Computed values

MoZn7 [#225] | r2SCAN (remark: with most of the surface rearranged) | mean surface energy of the equilibrium morphology: 1.25 J m-2 | percentage of total facet area from the dominant form in the equilibrium morphology: 47 % | equilibrium morphology flatness: 1 | elongation of the Wulff shape: 1 | sphericity of the Wulff shape: 0.95 | ΔEf (5 nm particle): 0.125 eV per atom